non-crystalline In-Ga oxide of metal composition In:Ga = 1:2, O atom (bonded to 1 In and 1 Ga; 3.13 Å from the defect) at an O vacancy with one H 3.4 Å away (charge +1; as H on metal; the missing O was bonded to 1 In and 3 Ga; the metals nearest to the vacant site are Ga at 1.8 Å, Ga at 2.0 Å, Ga at 2.2 Å, In at 2.7 Å and Ga at 3.3 Å) | r²SCAN (remark: such values missed their lab check; a learned potential made the glass) | quadrupole coupling C_Q of ¹⁷O: -6.60 MHz | field-gradient asymmetry η: 0.51
amorphous In-Ga-Zn oxide (In:Ga:Zn = 3:1:2), O atom (bonded to 3 In and 1 Zn; 3.32 Å from the defect) at an O vacancy (charge +2; the missing O was bonded to 2 In, 1 Ga and 1 Zn; nearest metals In at 2.0 Å, Ga at 2.1 Å, In at 2.6 Å, Zn at 2.8 Å and Zn at 3.2 Å) | HSE06 on r²SCAN geometries (remark: such values missed their lab check; a learned potential made the glass; includes a lasting rearrangement of the glass) | quadrupole coupling C_Q of ¹⁷O: 2.57 MHz
non-crystalline In-Zn oxide of metal composition In:Zn = 2:1, O atom (bonded to 2 In and 1 Zn; to 3 In and 1 Zn without the defect; 3.93 Å from the defect) at interstitial H (charge -1; as a hydroxyl; nearest metals In at 2.4 Å, In at 2.6 Å, Zn at 2.7 Å, Zn at 2.7 Å and In at 2.8 Å) | r²SCAN (remark: such values missed their lab check; a learned potential made the glass; it may ionize in a larger cell; metals trap two of the electrons, and in HSE06 such forms are almost never as stable as charge +1; the sign means little, as η is near 1) | quadrupole coupling C_Q of ¹⁷O: 1.15 MHz | field-gradient asymmetry η: 0.98
amorphous In-Ga-Zn oxide (In:Ga:Zn = 1:2:1), O atom (bonded to 1 In, 1 Ga and 1 Zn; 2.70 Å from the defect) at interstitial H (charge -1; as a hydroxyl; nearest metals Ga at 2.4 Å, Ga at 2.5 Å, In at 3.1 Å, Ga at 3.3 Å and Ga at 3.3 Å) | r²SCAN (remark: such values missed their lab check; a learned potential made the glass; metals trap two of the electrons, and in HSE06 such forms are almost never as stable as charge +1; includes a lasting rearrangement of the glass) | quadrupole coupling C_Q of ¹⁷O: 4.41 MHz | field-gradient asymmetry η: 0.88